First-principles data

Calculations on breakdown of CCCHCHCC already adsorbed on Si/Ti-terminated Ti₅Si₃(0001) into CHCHCC* and C2* with optB88-vdW//rev-vdW-DF2 (remark: not checked against measurements; the program warned about an electronic state; an adsorbed atom has sunk below the surface) yield a reaction energy for separately adsorbed reactants and products of -1.99 eV.